Computed values

Formula  System  Functional  Remark  Result
the reaction CH* → C* + H* on Rh(111) precovered with 4.0 C per nm²  1.01 nm² cell  RPBE//rev-vdW-DF2  not checked against measurements  reaction energy with each species adsorbed separately 0.82 eV
neutral Rb atom interacting with a neutral Os atom in vacuum  head-on impact, CM-frame energies, lowest electronic state obtained  scalar-relativistic r2SCAN  not checked against measurements; lacks spin-orbit coupling, which matters here  minimum interatomic separation R_min in a collision at 1 eV 2.106 Å; minimum interatomic separation R_min in a collision at 3 eV 1.928 Å; minimum interatomic separation R_min in a collision at 10 eV 1.681 Å; minimum interatomic separation R_min in a collision at 30 eV 1.451 Å; minimum interatomic separation R_min in a collision at 100 eV 1.180 Å
α-TeO2  Y at the Te position  r²SCAN  -  unpaired electron number in the q = +2 state 1; unpaired electron number in the q = +1 state 0.0; unpaired electron number in the q = -1 state 0.0
gas-phase reaction TeMe(SMe) → TeMe + SMe  -  PBE0-D3(BJ)  -  Te-L bond length in the reactant (L = leaving ligand, bound through S) 2.363 Å; total Wiberg-Mayer bond index to the leaving ligand 1.01; relaxed force constant of the bond that breaks 210 N/m; q_Bader(LG), reactant (LG = leaving group) -0.28 e; De (frozen fragment geometries) 248 kJ mol⁻¹